DFT results

Within r²SCAN ΔSCF on r²SCAN+rVV10 geometries, a surface Ge atom (bonded to 3 Ge, and to Hf of the adsorbate; 0.2 Å below the adsorbate-free surface's top heavy atom; one of 2 alike) beside the adsorbed product of the step Hf(NEtMe)4 → Hf(NEtMe)3* + NEtMe* on unpassivated germanium (100) in the p(2×2) tilted-dimer structure (adsorbed at a surface density of 0.78 × 10¹⁴ per cm²) (remark: its lab check passed, but had no case like this; a 3p hole stands in for the 3d one; the product may have lower forms) is found to have an E_B(Ge 3d5/2) (adsorbate-free surface E_vac = 0, calibrated to one experimental line) of 33.38 eV, a ΔBE(Ge 3d5/2) vs. the substrate peak of -0.42 eV, an initial-state contribution to the Ge 3d5/2 core-level shift relative to the substrate peak of -0.38 eV and a final-state (screening) contribution to the Ge 3d5/2 binding energy shift from the substrate line of -0.04 eV.